{"compound": "ZrRuGa", "space_group": "Imma", "method": "optB88-vdW", "density of states within about 0.2 eV of the Fermi level [states/eV per atom]": 0.984}
{"compound": "Ag3Si2", "space_group": "#166", "system": "on the lattice of Cu3Si2", "method": "r2SCAN+SOC", "density of states within about 0.2 eV of the Fermi level [states/eV per atom]": 0.229}
{"compound": "Au5Ta", "space_group": "#123", "method": "GGA-PBEsol", "density of states within about 0.2 eV of the Fermi level [states/eV per atom]": 0.453, "Drude plasma energy (mean over directions) [eV]": 6.068, "Drude plasma energy (in the basal plane) [eV]": 6.557, "Drude plasma energy (along c) [eV]": 4.947, "resistivity times mean free path, ρλ (mean over directions) [10⁻¹⁶ Ω m²]": 10.25, "resistivity times mean free path, ρλ (in the basal plane) [10⁻¹⁶ Ω m²]": 8.731}
{"compound": "CaMgZn2Al", "space_group": "I-4m2", "system": "-1.5% biaxial strain in the (001) plane", "method": "GGA-PBEsol", "density of states within about 0.2 eV of the Fermi level [states/eV per atom]": 0.508, "mean in-plane stress, positive in tension [GPa]": -0.943}